DFT results

* hexagonal AuGa3Sr2 in #187: DFT-r2SCAN universal anisotropy 0.66
* orthorhombic AlMnS4Zn in #74: DFT-r2SCAN universal anisotropy 5.9
* monoclinic BaGePt2Sb in #11: DFT-r2SCAN universal anisotropy 8.1
* tetragonal Al3Cu4GaLa2 in #115: DFT-r2SCAN universal anisotropy 1.1
* TiCo6Al in P4/mmm: DFT-r2SCAN universal anisotropy 3.5
* tetragonal FeGa3Sc4 in #123: DFT-r2SCAN universal anisotropy 1.7
* BaPtCuBi2 in P21/m: r2SCAN+rVV10 universal anisotropy 0.78
* monoclinic C2Ca2Ni in #15: DFT-r2SCAN universal anisotropy 21